Computed values

crystal, system, theory, Hf–Si distance for the 3 nearest Si atoms among the neighbors of Hf and of its initial site [Å], Hf–Si bond-stretching force constant k (3 closest Si among the neighbours of Hf and of its original site) [eV/Å²], interatomic distance between Hf and the 4th nearest of the silicon atoms neighboring it or its starting position [Å], longitudinal spring constant between hafnium and its 4th nearest silicon atom among the neighbors of its relaxed and initial positions [eV/Å²]
c-silicon, "Hf_Si defect, neutral, Hf relaxed off the site", r2SCAN meta-GGA, 2.53, 10.2, 2.79, 4.4